First-principles data

* t-hafnium dioxide: GLLB-SC calculated band gap 7.82 eV [measured: HfO2 (phase not stated): band gap = 5.8 eV (approximate)]
* Cd2SeTe in P-4m2: MACE-MPA-0 (machine-learned potential) (remark: without LO-TO splitting) top zone-centre optical mode 148 1/cm
* GeSnO4 in Cmmm, orthorhombic: PBEsol+U mean atomic volume 11.1 Å^3/atom
* BaCaTi2O6 in Fm-3m, cubic, +3% biaxial strain in the (110) plane: PET-OMAD-S (machine-learned potential) (remark: without LO-TO splitting) top zone-centre optical mode 754 1/cm